Computed values

Compound; Symmetry; Case; Theory; Remark; Highest Γ-point phonon frequency [cm-1]
GaCd2AgO4; I-42m, tetragonal; -; PBEsol; without LO-TO splitting; 621
CaCu4Cd; F-43m; on the lattice of CaCu4In; PBEsol; without LO-TO splitting; 256